First-principles data

transition-state theory on optB88-vdW//r2SCAN+rVV10 predicts that the reaction [CH3S]* + Ru(EtCp)2 → EtCp* + [CH3S]Ru(EtCp) (Ru(EtCp)2 = bis(ethylcyclopentadienyl)ruthenium) at a full inhibitor layer of methanethiol (bound by MeSH → CH3S* + ½ H2; 6.1 per nm²), less one molecule per cell, on Cu(111) (clean surface) (1.48 nm² slab cell, gas phase at 10 Pa) (remark: not checked against measurements; a lower path may exist; from a constrained structure, not a true saddle; the products lie above the transition state; with estimated vibrations) has a log10 of the rate constant of the reaction from the adsorbed state in s⁻¹ (250 °C) of -11.2. transition-state theory on HSE06-D3(BJ)//r2SCAN+rVV10 predicts that the reaction [C2H3O2]* + Ru(dmbd)(CO)3 → [C2H3O2]Ru(dmbd)(CO)2* + CO (Ru(dmbd)(CO)3 = tricarbonyl(2,3-dimethylbutadiene)ruthenium) at a full inhibitor layer of acetic acid (bound by AcOH + OH* → C2H3O2* + H2O; 0.7 per nm²) on methylated amorphous SiO2 with 2.8 × 10¹⁴ Si-CH3/cm² and 1.4 × 10¹⁴ OH/cm² (SiOCH model) (1.45 nm² slab cell, gas phase at 10 Pa) (remark: not checked against measurements; from a constrained structure, not a true saddle; one patch of a glass that a learned potential made; the slab may have a lower form; with estimated vibrations) has a log10 of the rate constant of the reaction from the adsorbed state in s⁻¹ (250 °C) of -6.7.